Calculated properties

Compound & Case & Method & Remark & Molecular desorption activation energy from the local Arrhenius slope at 400 °C [eV] & log10 of the rate coefficient for molecular desorption in s⁻¹ at 250 °C & log10 of the rate coefficient for molecular desorption in s⁻¹ at 400 °C & log10 of the rate coefficient for molecular desorption in s⁻¹ at 550 °C \\
\hline
clean Mo(110) & MoO2Cl2 adsorbed on a full inhibitor layer of 3-hexyne (bound by hexyne → C6H9* + ½ H2; 3.3 per nm²), 1.54 nm² surface unit cell & transition-state theory on optB88-vdW//r2SCAN+rVV10 & not checked against measurements; the adsorbed precursor is ionized, so this holds only at about one per cell; with estimated vibrations & 0.59 & 10.7 & 12.0 & 12.8 \\